Simulation summary

trigonal TaSnS3Se (P3m1, no. 156) was studied in r²SCAN+D3(BJ), where its density of states within about 0.4 eV of the Fermi energy equals 0.284 states/eV per atom.